Simulation summary

The ligand transfer F* + AlCl(CH3)2 → Cl* + AlF(CH3)2, which hands Cl to a top Al atom (originally bonded to 3 O and 3 F; already with 2 Cl in place of as many F) on F-terminated α-Al2O3(0001) (15.3 F/nm²) (1.37 nm² surface cell) was studied in r2SCAN+rVV10 (remark: a surface atom is also pulled from its site; the product has a lower form), where its length of the new Cl-Al bond in the product equals 2.08 Å.